Computed values

With LAK + Boltzmann transport, we obtain for fluorite PtAl2(110) under a thin melt-quenched Al2O3 layer (film areal density 51×10¹⁴ cm⁻², averaged over 2 structural models, A = 148 Å²) (remark: the same calculation in r2SCAN missed its lab check on pure metals; a learned potential made the layer) a drift-momentum loss fraction 1 − p on electron scattering (specular = 0) of 0.891, a resistivity increase due to surface scattering times film thickness, per surface, for thick films, averaged over the direction of current flow of 12.97 μΩ cm nm, a surface-scattering contribution to the resistivity–thickness product per surface, thick-film limit, current along [1-10] of 12.35 μΩ cm nm and a surface-scattering contribution to the resistivity–thickness product per surface, thick-film limit, current along [001] of 13.59 μΩ cm nm.